GGA-PBEsol run on CaTeF6 [C2/m] finished: calculated direct gap E_g,dir = 4.428 eV
GGA-PBEsol run on Ni3Pt2CoSi6 [P4mm] finished: reflectance (589 nm) = 50.54 %, optical constant n at 589 nm = 3.527, k (589 nm) = 2.833, optical constant n at 193 nm = 1.869, k (193 nm) = 2.519
MACE-MPA-0 (machine-learned potential) run on Zr2TaMn3 [P4/mmm] finished: formation energy from the elements = -0.14 eV atom⁻¹
GGA-PBEsol run on Mn2Cd5Ga [Pbam] finished: calculated E_gap = 0.00 eV
r²SCAN run on Mg2SrSb2O8 [R-3] finished: hole effective mass m_h* harmonically averaged over directions = 2.639 m_0
r²SCAN run on CoRb2F4 [I4/mmm], spins antiparallel between neighbouring (110) planes finished: maximum atom-resolved spin moment = 2.701 Bohr magnetons
r2SCAN+rVV10 run on MoTa2S4Se2 [P-6m2], (0001) in-plane biaxial strain of +1.5% finished: mean density of states in a window of roughly ±0.2 eV centred on E_F = 0.578 states/eV per atom, strain energy per atom = 6.669 meV per atom, mean biaxial stress (tension positive) = 3.563 GPa
GGA-PBEsol run on Ga6InN4As3 [R3m], (0001) in-plane biaxial strain of +0.5% finished: mean density of states in a window of roughly ±0.4 eV centred on E_F = 0.119 states/eV per atom, strain energy per atom = 0.498 meV per atom, mean biaxial stress (tension positive) = 0.915 GPa
MACE-MPA-0 (machine-learned potential) run on Ni2Mn2PtFe2 [C2/m] finished: bulk modulus = 148 GPa
PBEsol+DMFT run on RbCrS2O8 [P-3], +3.6% shear strain between [0001] and [1-100] finished: maximum long-time d-shell magnetic moment in the paramagnetic phase = 2.945 Bohr magnetons, instantaneous d-shell moment (maximum over sites) = 3.077 Bohr magnetons
r²SCAN run on InAlO3 [R3c] (remark: without LO-TO splitting) finished: highest phonon wavenumber at q = 0 (without LO–TO splitting) = 698 cm-1
PBEsol+D3(BJ)-ATM run on GeSe2 [I-42d], at 4 GPa finished: volume per atom = 22.1 A^3/atom
r²SCAN run on Pb2Co2FeMn [Pmc2_1], at the lattice parameters of MnFeCo2Ge2 finished: mean density of states in a window of roughly ±0.4 eV centred on E_F = 0.534 states/eV per atom, DOS spin polarization near E_F = -26.76 %, maximum atom-resolved spin moment = 3.054 Bohr magnetons
vdW-DF3-opt1 run on BiSrF5 [Immm] finished: calculated E_gap = 3.87 eV
r²SCAN run on SbSeO [I4/mmm] (remark: doubtful: the gap is so narrow that the bands may be crossed or inverted) finished: calculated E_gap = 0.14 eV
r²SCAN run on Zr2BiScBa2O9 [Cmmm] finished: mass density = 6.576 g/cc, average nearest-neighbor distance = 2.213 angstrom, length of lattice vector a = 5.909 angstrom, b = 17.57 angstrom, unit-cell edge length c = 4.161 angstrom, ⟨d_NN⟩ (Zr site, 6-fold coordination) = 2.084 angstrom
r²SCAN run on Bi2Ba5OTe [P4/mmm] finished: effective mass of electrons = 0.25 m_0
MACE-MPA-0 (machine-learned potential) run on Ga2PbIr2 [P6_3/mmc] finished: second-order elastic constant C44 = 56.97 GPa, isotropic Poisson ratio (VRH) = 0.366, longitudinal acoustic velocity (polycrystalline average) = 3.543 km/s, transverse sound velocity v_t of the polycrystalline aggregate = 1.630 km/s, Debye temperature derived from elastic moduli = 202.6 K
AM05 run on Al3Mo2 [I4/mmm], (001) in-plane biaxial strain of +2.4% finished: mean density of states in a window of roughly ±0.2 eV centred on E_F = 0.511 states/eV per atom
r2SCAN+D3(BJ) run on C4H9PO4S [Pc] finished: length of lattice vector a = 7.075 angstrom, b = 5.106 angstrom, unit-cell edge length c = 13.03 angstrom, mass density = 1.515 g/cc, average nearest-neighbor distance = 1.246 angstrom, conventional unit cell angle β = 120.9 °
GW (G0W0 from PBEsol) run on AlAuNb2 [I4/mmm] finished: mean density of states in a window of roughly ±0.2 eV centred on E_F = 0.623 states/eV per atom, mean Fermi velocity ⟨v_F⟩ = 4.313 10⁵ m/s
HSE06+D3(BJ) run on HfS2 [P-6m2] finished: calculated direct gap E_g,dir = 1.755 eV, optical transition energy (median) = 6.323 eV
r2SCAN+D3(BJ) run on SnAuSb [F-43m] (remark: doubtful) finished: mean density of states in a window of roughly ±0.2 eV centred on E_F = 0.291 states/eV per atom
GGA-PBEsol run on Co3FeSc2 [R-3m], (0001) in-plane biaxial strain of -1.6% finished: length of lattice vector a = 4.796 angstrom, mass density = 6.989 g/cc, average nearest-neighbor distance = 2.504 angstrom, smallest first-neighbour distance of iron = 2.370 angstrom, d_max from Fe to its first coordination shell = 2.370 angstrom